Calculated properties

| formula | case | functional | remark | bond dissociation energy at 0 K [eV] |
|---|---|---|---|---|
| gas-phase dissociation AlMe(nPr) → Al(nPr) + CH3 | - | PBE0-D3(BJ)//ωB97X-D3(BJ) | not checked against measurements | 2.01 |
| the gas-phase dissociation CF3CH=CHCF3 → CF3CHCHCF2 + F | parent molecule: (E)-1,1,1,4,4,4-hexafluoro-2-butene | B2GP-PLYP-D3(BJ)//ωB97X-D3(BJ) | not checked against measurements | 4.75 |
| removal of one oxygen atom from an isolated OsO2 molecule to leave OsO | - | CCSD(T)//ωB97X-D3(BJ) | not checked against measurements; some of this molecule's thresholds have a large triples correction; a ground state's spin is unsure; lacks the spin-orbit correction | 6.48 |
| gas-phase dissociation VO(OiPr) → V(OiPr) + O | - | r²SCAN-D4//ωB97X-D3(BJ) | not checked against measurements | 6.47 |
| the gas-phase dissociation SnH2(OH2) → SnH(OH2) + H | - | CCSD(T)//ωB97X-D3(BJ) | not checked against measurements | 2.75 |
| the gas-phase dissociation SnCl3(OMe) → SnCl2(OMe) + Cl | - | ωB97M-V//ωB97X-D3(BJ) | not checked against measurements | 3.59 |
| SnH2 + C2H4 dissociation channel of the isolated SnH2(C2H4) molecule | - | ωB97M-V//ωB97X-D3(BJ) | not checked against measurements | 0.51 |
| the gas-phase dissociation CuI → Cu + I | - | r²SCAN-D4//ωB97X-D3(BJ) | not checked against measurements; includes a large, rough spin-orbit shift | 2.84 |
| MgF + NH2 dissociation channel of the isolated MgF(NH2) molecule | - | PBE0-D3(BJ)//ωB97X-D3(BJ) | not checked against measurements | 3.33 |
| removal of one chlorine atom from an isolated WF5Cl molecule to leave WF5 | - | r²SCAN-D4//ωB97X-D3(BJ) | not checked against measurements | 3.67 |
| removal of one hydrogen atom from an isolated ScHCl2 molecule to leave ScCl2 | - | PBE0-D3(BJ)//ωB97X-D3(BJ) | not checked against measurements | 2.94 |
| Ru(CO)4 + N2 dissociation channel of the isolated Ru(CO)4(N2) molecule | - | PBE0-D3(BJ)//ωB97X-D3(BJ) | not checked against measurements | 0.36 |